VNO2F6 (Cmmm), at 4 GPa
functional: rVV10
remark: doubtful: it relaxed to a cell whose proportions differ from the given one's by over 8%
average volume per atom: 11.1 Å^3/atom

ZnPb₂S₃ (Immm)
functional: AM05
remark: doubtful: it includes the strain energy of another functional's geometry
heat of formation: -0.41 eV atom⁻¹

Ag₂HgSnS₂Se₂ (Fmm2), +2.4% (001) biaxial strain
functional: PBEsol0
calculated energy gap: 1.08 eV

LiYPtSi (F4̄3m)
functional: LDA
remark: without LO-TO splitting
highest optical phonon frequency at Γ: 357 1/cm

Sc₂Bi₃Sb₃S₁₂ (R3)
functional: PBEsol
static dielectric constant ε0: 33.6

Ca₂Pb₃Bi₂O₂ (P4̄m2)
functional: PBEsol
calculated energy gap: 0.00 eV

SrH₂S₂ (P3̄m1)
functional: r2SCAN+D3(BJ)
lattice constant a: 4.621 Å
cell parameter along the c axis: 5.841 Å
volumetric mass density: 2.364 g cm⁻³
average nearest-neighbour interatomic distance: 1.673 Å
average S nearest-neighbor distance: 1.341 Å

InAl₃Sb₂P₂ (P3m1)
functional: MS2
average volume per atom: 26.0 Å^3/atom